DFT results

CuP<sub>2</sub>O<sub>6</sub> (C2/c, monoclinic) | r²SCAN | electron effective mass m<sub>n</sub>* (density of states): 23 m_0 | effective density of states in the conduction band at 300 K: 2.8e+21 cm^-3 | gap to the next-higher conduction band in the same spin channel: 0.08 eV | valence-band hole effective mass: 40 m_0 | m<sub>h</sub>* (DOS): 16 m_0 | N<sub>v</sub> at 300 K: 1.7e+21 cm^-3
CuCdGe<sub>2</sub>O<sub>6</sub> (C2/c, monoclinic) | r2SCAN+U | Ge 4p PDOS per atom integrated over occupied states: 1.0 | barycentre of the filled part of the Ge 4p band referenced to the valence band edge E<sub>v</sub>: -4.25 eV | O 2p PDOS per atom integrated over occupied states: 5.1 | barycentre of the filled part of the O 2p band referenced to the valence band edge E<sub>v</sub>: -2.56 eV
C11H15AgCl2N2O6S (P21) | r2SCAN+rVV10 | Cl 3p PDOS per atom integrated over occupied states: 5.0 | barycentre of the filled part of the Cl 3p band referenced to the valence band edge E<sub>v</sub>: -4.08 eV
Mn<sub>3</sub>GaC<sub>2</sub> (P6<sub>3</sub>/mmc, hexagonal) | r²SCAN | largest spin magnetic moment in an atom-centered sphere: 2.47 μB | mean spin splitting ⟨ΔE<sub>s</sub>⟩ of the filled bands (topmost 1 eV): 0.023 eV | avg. spin splitting (CBM to CBM + 1 eV): 0.021 eV | maximum spin polarisation of the current: 0.0 % | energy difference E<sub>non</sub>-AM − E<sub>AM</sub> between the most stable non-altermagnetic and altermagnetic orders: 8.2 meV per magnetic atom
KSrSbS<sub>4</sub> (P2<sub>1</sub>/m, monoclinic) | r2SCAN+rVV10 | K-site V<sub>zz</sub>: 0.65 ×10²¹ V/m² | electric field gradient asymmetry η at the potassium nucleus: 0.20 | modulus of the potassium nuclear quadrupole coupling e²Qq/h: 0.953 MHz | highest nuclear quadrupole resonance frequency of potassium: 0.480 MHz | Sr-site V<sub>zz</sub>: -3.64 ×10²¹ V/m² | electric field gradient asymmetry η at the strontium nucleus: 0.99
Ca<sub>5</sub>PtAu<sub>2</sub> (Pbam, orthorhombic) | r²SCAN | unscreened free-electron (Drude) plasma energy: 3.04 eV | smallest principal value of unscreened ħω_p: 2.60 eV | lowest-energy plasmon: 3.31 eV | transparency bandwidth above the plasmon resonance: 0.00 eV | Q<sub>LSP</sub> (−ε′/ε″) at 633 nm: 0.83 | solar absorptance of an opaque sample: 37 %
Y<sub>2</sub>SnTe (I4<sub>1</sub>/amd, tetragonal) | r2SCAN+rVV10 | bulk elastic modulus: 60 GPa
Pd<sub>2</sub>AuBi<sub>4</sub> (R-3m, rhombohedral) | r2SCAN+rVV10 | V/N: 24.6 A^3/atom
WFeP (P2<sub>1</sub>/m, monoclinic) | r²SCAN | total spin magnetization with SOC: 0.06 μB per formula unit
RbU(BO<sub>3</sub>)<sub>2</sub> (R-3, rhombohedral) | r2SCAN+U | ΔH<sub>f</sub>: -2.93 eV atom⁻¹
Nb<sub>2</sub>CrFe (Fm-3m, cubic) | r²SCAN | Im ε<sub>inter</sub> at ħω = 3 eV: 23 | Im ε<sub>inter</sub> at ħω = 5 eV: 16
LaPd2Sb2 (P4/nmm) | r²SCAN | ⟨ε<sub>2</sub>^inter⟩ (800–2500 nm): 31
Mg<sub>3</sub>Mn<sub>5</sub>O<sub>4</sub>(BO<sub>3</sub>)<sub>4</sub> (P1, triclinic) | r2SCAN+U shifted to the HSE06 gap | refractive index at 589 nm for light polarized at 30° to a: 1.84 | principal index of refraction at λ = 589 nm with vibration direction 35° from c: 2.12 | index of refraction for b-polarized light (589 nm): 2.55
Ca<sub>3</sub>P<sub>14</sub> (P2<sub>1</sub>/c, monoclinic) | r²SCAN | V/N: 22.8 A^3/atom
FrVCl<sub>3</sub> (P6<sub>3</sub>/mmc, hexagonal) | r2SCAN+U+rVV10 | average Bader charge of Fr: 0.89 e | average Bader charge of V: 1.42 e | average Bader charge of Cl: -0.77 e
VSe (P6<sub>3</sub>/mmc, hexagonal) | r²SCAN | average Bader charge of V: 1.20 e | average Bader charge of Se: -1.20 e